Computed values

ordered In0.5Al0.5P (space group P-4m2), La-for-Al substitution, chemical potentials referenced to the elemental phases by HSE06 hybrid DFT (remark: a hybrid suits this metal reservoir poorly; not checked against measurements) -> defect formation energy at mid-gap -0.05 eV, energetically most favorable charge state, Fermi level halfway between VBM and CBM 0.00 e, defect formation energy of the 0 charge state for EF at the valence band edge -0.05 eV
ordered In0.25Al0.75P (space group P-43m), Mg-for-In substitution, atomically ordered alloy, each species in equilibrium with its pure elemental phase by r²SCAN with HSE06 band edges (remark: not checked against measurements) -> defect formation energy at mid-gap -0.13 eV, energetically most favorable charge state, Fermi level halfway between VBM and CBM -1 e